the gas-phase dissociation Sb(NMe2)⁺ → Sb + NMe2⁺ by ωB97M-V//ωB97X-D3(BJ) (remark: not checked against measurements; a ground state's spin is unsure; the ion is taken intact, though it has a lower isomer) → energy change on dissociation at 0 K 3.85 eV
H-terminated Si(100)-(2×1), one H per dimer atom, with 3.4 HF per nm² adsorbed, in-plane supercell area: 1.18 nm2 by r2SCAN+rVV10 (remark: a rebuilt layer, which a real surface needn't reach) → back bonds broken per computational cell 4
CaTiO3 (perovskite, 8 f.u.) with Al-for-Ti substitution (×1) and interstitial H (×1), stress-free P1 cell, most stable ordering found, pseudocubic frame with a ≤ b ≤ c, single-domain state at 0 K, strain held fixed by LDA (remark: the same calculation in r2SCAN+rVV10 missed its lab check; the cell is polar, so this may be a frozen ferroelectric's response; r2SCAN+rVV10 overestimates undoped CaTiO3's permittivity) → relative permittivity εr in the b direction from the D–E chord between ±1 MV/cm 88.9, induced polarisation along the b axis at 1 MV/cm, in the stiffer sense 7.42 μC/cm2, stored energy density ∫E dP from 0 to 1 MV/cm along b, on the stiffer side of the P–E curve 3.43 J/cm³, P(1 MV/cm) − P(0) along the softer sense of b 8.15 μC/cm2, ESD at 1 MV/cm along b (softer bias polarity) 3.92 J/cm³
gas-phase reaction WCl5(NHMe) → WCl5 + NHMe by a collision-limit estimate on PBE0-D3(BJ) (remark: not checked against measurements; spin-orbit coupling is treated only roughly) → common logarithm of an upper bound on the high-pressure-limit rate constant in s⁻¹ at 200 °C -4.6, common logarithm of an upper bound on the high-pressure-limit rate constant in s⁻¹ at 300 °C -0.6, common logarithm of an upper bound on the high-pressure-limit rate constant in s⁻¹ at 400 °C 2.2
B_Se defect in a free-standing InSe monolayer by r2SCAN+rVV10 (remark: a lower bound, as the guest's own compounds aren't counted; not checked against measurements) → defect formation energy in the neutral charge state, In-rich limit, α-B reference 3.42 eV, defect formation energy in the neutral charge state, Se-rich limit, α-B reference 4.62 eV
gaseous FeCl(CO)3, name: tricarbonylchloroiron by ωB97M-V//ωB97X-D3(BJ) → Fe 3d AO contribution to the excess-electron MO (optimized anion) 68 %, C 2s AO contribution to the excess-electron MO (optimized anion) 10 %, C 2p AO contribution to the excess-electron MO (optimized anion) 8 %, Cl 3p AO contribution to the excess-electron MO (optimized anion) 7 %, rms radius of the anion orbital holding the extra electron after geometry relaxation 1.4 Å
the gas-phase dissociative electron attachment e⁻ + W(vinyl)Cl5 → WCl5 + C2H3⁻ by r2SCAN-D4//ωB97X-D3(BJ) (remark: not checked against measurements) → thermochemical onset at 0 K 1.01 eV
methylated amorphous SiO2 (a model of SiOCH), with 2.8 Si-CH3 and 1.4 OH per nm², inhibitor layer of pivalic acid (bound by tBuCOOH + OH* → C5H9O2* + H2O), 1.45 nm² cell by ωB97M-V//r2SCAN+rVV10 (remark: r2SCAN+rVV10 missed its lab check on layers' densities and losses; another form might fill its gaps; one patch of a glass that a learned potential made; the slab may have a lower form; this layer may not form) → coverage-dependent reaction energy per added molecule (0 to 0.7 molecules per nm²) -0.21 eV, coverage-dependent reaction energy per added molecule (0.7 to 1.4 molecules per nm²) 0.47 eV
an extra Bi atom in amorphous Al2O3, charge +1, mean over cells by r2SCAN (remark: not checked against measurements; a learned potential made the glass; a lower path may be missing) → migration energy barrier to a distance of 10 Å, referenced to the lowest site 4.55 eV
amorphous ternary oxide containing indium and zinc in a mole ratio of 5 to 1, In atom (bonded to 4 O and 1 H; to 4 O without the defect; 1.92 Å from the defect) at interstitial H (charge -1; as H on metal; nearest metals In at 1.9 Å, In at 1.9 Å, Zn at 2.8 Å, Zn at 2.9 Å and In at 3.1 Å) by LAK on r2SCAN geometries (remark: such values missed their lab check, which had only other elements; a learned potential made the glass; usually not the lowest form at this charge; includes a lasting rearrangement of the glass) → quadrupole coupling constant C_Q of ¹¹⁵In 238 MHz
adsorbate-free Mo (110) facet, O atom (bonded to H and C, and to 2 Mo of the surface) of intact adsorbed iPrOH, adsorption density 0.89 nm⁻² by RPBE ΔSCF on r2SCAN+rVV10 geometries (remark: not checked against measurements) → core-level O 1s binding-energy shift (relative to O bonded to H and C in gaseous iPrOH, after adding the adsorbate-free surface's work function) -0.33 eV
amorphous ternary oxide containing indium and zinc in a mole ratio of 1 to 1, O atom (bonded to 2 In and 2 Zn at 1.91 to 2.12 Å), quenched, defect-free, sample ID 1 by LAK on r2SCAN geometries (remark: such values missed their lab check; a learned potential made the glass) → C_Q (e²qQ/h) of ¹⁷O -1.40 MHz
3-atom Al nanocluster on ML h-BN, without surface reaction by PBEsol (remark: the same calculation in r2SCAN+rVV10 missed its lab check) → energy of the heaped or upright form less the flat-lying form -0.13 eV
otherwise clean GaN(10-10), with one Al atom in the nearest like top site that isn't bonded to the site, reaction CH3* + H* → CH4(g) (recombinative desorption) at two bonded surface atoms (Ga-CH3 and N-H), 1.32 nm² simulation cell by HSE06-D3(BJ)//r2SCAN+rVV10 (remark: r2SCAN+rVV10 missed its lab check on barriers) → barrier height 2.46 eV, reverse barrier height with respect to the products in their adsorbed state 1.00 eV
O-site F in amorphous In-Ga mixed oxide ([In]:[Ga] = 1:5), O site originally coordinated by two Ga (1.84, 1.87 Å) and one In (2.09 Å), Fermi level at the CBM, referenced to ½F2 and ½O2 by HSE06 (relaxed in HSE06) (remark: a learned potential made the glass; not checked against measurements; one site in one model; includes a lasting rearrangement of the glass) → defect formation energy E^f[X^q] for q = +1 -0.30 eV
amorphous ternary oxide containing gallium and zinc in a mole ratio of 2 to 1, Ga atom (neighbours O at 1.84, 1.89 and 1.89 Å; nearest metal Ga at 3.03 Å; 1.77 Å from the defect) with the most spin in its sphere at an O vacancy (charge +1; the missing O was bonded to 3 Ga; nearest metals Ga at 1.8 Å, Ga at 1.8 Å, Ga at 2.6 Å, Ga at 3.5 Å and Ga at 3.5 Å) by LAK on r2SCAN geometries (remark: a learned potential made the glass; this form is never the stable one in HSE06) → s-projected atomic spin population (PAW sphere) 0.124 electrons, np↑ − np↓ within the atomic PAW sphere 0.102 electrons, d spin density integrated over the atom's PAW sphere 0.005 electrons
gas-phase abstraction Rh(acac)(cod) + OH → Rh(CH3C(O)CHC(CH2)O)(cod) + H2O, acac: acetylacetonate, cod: 1,5-cyclooctadiene by PW6B95-D3(BJ)//ωB97X-D3(BJ) (remark: the same calculation in ωB97M-V missed its lab check on activation energies; part of the path wasn't followed, so the barrier may be higher) → activation enthalpy ΔH‡ at 298 K for the doublet pathway from isolated reactants -13.8 kJ mol⁻¹
reactant complex (RC) for the ligand-exchange reaction BBr3 + AlCl3 → BBr2Cl + AlBrCl2 in the gas phase, multiplicity: singlet by ωB97X-D3(BJ) → entropy relative to the separated reactants at 298 K and 1 bar -145.8 J/(mol K), Hirshfeld charge of the first reactant fragment 0.26 e
solid Sn(C4H10Se)2Cl4 (C4H10Se has SMILES CC[Se]CC), molecular solid crystallizing in P21/c, primitive cell containing 2 formula units by r2SCAN-D4//rev-vdW-DF2 (remark: the same calculation in rev-vdW-DF2 missed its lab check on differences between like compounds; melting and decomposition are ignored; this method overstates metal-organics' vapor pressures, on average over tenfold) → log10 VP (Pa, 25 °C) -5.7, log10 VP (Pa, 175 °C) 2.5, log10 VP (Pa, 225 °C) 4.1, log10 VP (Pa, 275 °C) 5.4, temperature giving 1 Torr saturation vapor pressure over the solid 438 K
gas-phase dissociation Ru(MeCp)⁻ → Ru⁻ + MeCp by ωB97M-V//ωB97X-D3(BJ) (remark: not checked against measurements; a ground state's spin is unsure; an atom's spin-orbit lowering may be too small) → energy change on dissociation at 0 K 2.67 eV
Sr-substituted m-phase Hf0.5Zr0.5O2 (P21/c) with a Sr cation fraction of 3.12% and a compensating O-vacancy fraction of 1.56%, polar-phase (111) in-plane lattice, ε∥ = -1%, this phase in its lowest-energy epitaxial orientation, single quasirandom Zr16Hf15SrO63 supercell by r2SCAN (remark: not checked against measurements; the monoclinic phase is strongly distorted) → shortest axis of the pseudocubic unit cell 5.083 Å, intermediate-length cell edge in the pseudocubic setting 5.181 Å, longest cell edge in the pseudocubic setting 5.403 Å
hafnium(III) bromide (P63/mcm) by optB88-vdW//rev-vdW-DF2 (remark: not checked against measurements; has imaginary modes; open d shells are described poorly without a U) → ΔfH at T = 298 K, harmonic, referenced to Hf(s) + Br2(g) at p(Br2) = 1 bar -1.609 eV per atom
the aqueous oxidation of the Si-Si bond of SiH(GeH3)(SiH3)-SiH3 (a cluster model of SiGe) by HO2⁻, 3 further explicit waters, etchant at 1 mol/L, multistep oxidation by PBE0-D3(BJ)/SMD//B3LYP-D4 (remark: this method missed its lab check) → Gibbs free energy of the reactant complex relative to the separated reactants at 25 °C 32.4 kJ mol⁻¹, relative Gibbs energy of the intermediate (bond unbroken, 25 °C, separated reactants = 0) 19.8 kJ mol⁻¹, ΔG(isolated reactants → TS2) at 25 °C (Si-O forms while Si-Si and O-O break in TS2) 43.5 kJ mol⁻¹, ΔG(separated reactants → product complex) at 25 °C -460.0 kJ mol⁻¹
isolated system of one neutral rhenium atom and one neutral bismuth atom, lowest state found, referenced to the free atoms by scalar-relativistic LDA (remark: not checked against measurements; lacks spin-orbit coupling, which matters here) → interatomic potential at 2 Å 0.507 eV, interatomic potential at 2.2 Å -2.546 eV, interatomic potential at 2.4 Å -3.288 eV
MoOBr3 adsorbed on Si-terminated hexagonal MoSi2(10-11) by rev-vdW-DF2 (remark: the surface itself rearranges; some starts fell apart, so it may be short-lived) → shortest bond from adsorbate Mo to surface Mo 2.52 Å, smallest bond length between Mo of the adsorbate and Si of the surface 2.57 Å, smallest bond length between Br of the adsorbate and Si of the surface 2.35 Å, smallest bond length between O of the adsorbate and Si of the surface 1.73 Å, smallest bond length between O of the adsorbate and Mo of the surface 2.14 Å, maximum Mo–Br bond distance in the adsorbate 2.87 Å
single Ta atom on freestanding monolayer 1H-MoS2 with one Mo and its six coordinating S atoms removed, at its landing site by r2SCAN+rVV10 (remark: this method missed its lab check) → d⊥ from the sheet mid-plane 0.65 Å
individual copper adatom on a two-monolayer pseudomorphic rhenium film on Ru(0001) by transition-state theory on r2SCAN+rVV10 (remark: not checked against measurements; the added element's arrangement is assumed) → k_hop per path along the easiest direction (T = 25 °C) 5.5e+09 s⁻¹, k_hop per path along the easiest direction (T = 100 °C) 1.8e+10 s⁻¹, k_hop per path along the easiest direction (T = 250 °C) 7.1e+10 s⁻¹
reaction Ta(CH3O)5(g) + 2 SiHCl3(g) → TaSi2(s) + 5 CO(g) + 11/2 H2(g) + 6 HCl(g) by r2SCAN+rVV10//rev-vdW-DF2 (remark: this method missed its lab check, putting depositions too far uphill) → ZPE-uncorrected reaction energy (electronic energies only) 16.21 eV, free energy of reaction, ΔGr, at 200 °C and a partial pressure of 1 bar for each gas 5.88 eV, free energy of reaction, ΔGr, at 300 °C and a partial pressure of 1 bar for each gas 4.12 eV, free energy of reaction, ΔGr, at 400 °C and a partial pressure of 1 bar for each gas 2.35 eV
amorphous HfO2 with 6.7 OH per nm², full inhibitor layer of trimethylamine (bound by NMe3 → NMe3*), 1.19 nm² cell, 1.7 molecules per nm² by r2SCAN+rVV10 (remark: one more molecule would fit; one patch of a glass that a learned potential made; this layer may not form) → highest occupied level of the slab relative to vacuum -5.06 eV, energy of the slab's lowest empty electronic level with the vacuum level at zero -0.74 eV
β-Si3N4(0001) surface terminated with 6.0 NH2 and 6.0 NH per nm², band of the bend of NH bonded to two Si (2 modes per cell) at the reacting site before the step N-H* + Si(nPr)Cl3 → N-Si(nPr)Cl2* + HCl, slab model with a cell area of 1.5 nm² by r2SCAN+rVV10 (remark: such values missed their lab check in r2SCAN+rVV10) → position of the band's lowest-lying mode in the harmonic approximation 1207 cm^-1, harmonic wavenumber of the highest mode in the band 1221 cm^-1, harmonic wavenumber for polarization perpendicular to the surface 1221 cm^-1, harmonic frequency for in-plane polarization 1210 cm^-1
the transition state of the gas-phase abstraction Al(CH3)3 + OH → Al(CH2)(CH3)2 + H2O, doublet path by ωB97X-D3(BJ) → bond-breaking C···H distance 1.44 Å, bond order (Mayer) of the C–H bond undergoing cleavage 0.44, length of the developing oxygen–hydrogen bond 1.22 Å, O–H Mayer bond order (forming bond) 0.46
gas-phase dissociative ionization e⁻ + GeMe(OMe)2 → Ge(OMe)2 + CH3⁺ + 2 e⁻ by B2GP-PLYP-D3(BJ)//ωB97X-D3(BJ) (remark: not checked against measurements) → thermochemical onset at 0 K 10.70 eV